Calculated properties

Calculations on a neutral Ga-on-Cu antisite (Ga_Cu) (next to 3 Ca, 3 Cu and 4 Ga) in triclinic Ca₃Cu₈Ga₃ in P1̄, No. 2 (28-site supercell) with DFT-PBEsol yield a DOS within ~0.4 eV of EF of 0.411 states/eV per atom.
With DFT-r2SCAN, we obtain for trigonal Pt₇Rh₄Ru in P3̄m1, No. 164 a DOS within ~0.4 eV of EF of 1.464 states/eV per atom.
Calculations on hexagonal Cu₃Ge(101̄1) in P6₃/mmc, No. 194 (12.2 Å thin film) with PBEsol+D3(BJ) yield a work function φ of 4.57 eV. Experiment gives Cu3Ge (ε1 (orthorhombic), Pmmn) a work function of 4.47 eV (film, epitaxial on c-plane sapphire, twinned, average over surface, KPFM).
Calculations on Ga substituting for Co in CoB2O4 in C2/c (12.5% Ga) with DFT-r2SCAN (remark: not the ground state) yield a lattice parameter along the a axis of 9.362 angstrom, a unit cell dimension b of 5.543 angstrom, a length of lattice vector c of 4.406 angstrom, a doped-site bond distance d_avg, averaged over the 6 nearest neighbours of 2.042 angstrom and a ΔV/V (per-atom volumes) of 0.779 %.
Calculations on a neutral Si vacancy in Hf2AlSi2 in Immm (30-atom cell) with optB88-vdW yield a DOS within ~0.4 eV of EF of 0.356 states/eV per atom.
With optB86b-vdW, we obtain for Ba incorporated on the Sr sublattice (Ba_Sr) in tetragonal As₄Pd₃Sr₂Ti in P4̄m2, No. 115 (dopant: Ba, 25%) a DOS within ~0.4 eV of EF of 0.514 states/eV per atom.
With DFT (LDA), we obtain for Pb incorporated on the Sn sublattice (Pb_Sn) in rhombohedral GaRu₂Sc₄Sn in R3̄m, No. 166 (1 in every 4 substituted) a DOS within ~0.4 eV of EF of 0.540 states/eV per atom.
With r2SCAN+SOC, we obtain for tetragonal Mo₄NbW₅(110) in P4/mmm, No. 123 (8.9 Å thin film) (remark: doubtful: it includes the strain energy of another functional's geometry) a surface energy σ of 3.22 J/m².